{"compound": "(1 1 1)-oriented gadolinium zirconate surface", "space_group": "Fd-3m", "method": "r2SCAN", "surface energy γ [J m-2]": 1.0}
{"compound": "(1 0 0)-oriented spinel MnRh2O4 surface", "method": "r²SCAN+U", "surface energy γ [J m-2]": 1.6}
{"compound": "Zn32O16TeSe15", "space_group": "I-4", "system": "(100) surface", "method": "r2SCAN", "surface energy γ [J m-2]": 1.4}
{"compound": "ThWGe2", "space_group": "Pnma", "system": "(203) surface", "method": "r²SCAN+rVV10", "surface energy γ [J m-2]": 1.5}
{"compound": "Y4AgS2", "space_group": "Cmcm", "system": "(012) surface", "method": "r2SCAN", "surface energy γ [J m-2]": 1.1}
{"compound": "(7 0 1)-oriented La1 Pt2 Zn4 surface", "space_group": "P4_2/mnm", "method": "r2SCAN", "surface energy γ [J m-2]": 1.3}
{"compound": "(1 0 3)-oriented Si4 W3 surface", "space_group": "I4/mmm", "method": "r²SCAN+rVV10", "surface energy γ [J m-2]": 2.9}
{"compound": "(10-11)-oriented tantalum digermanide surface", "space_group": "P6_222", "method": "r2SCAN", "surface energy γ [J m-2]": 1.4}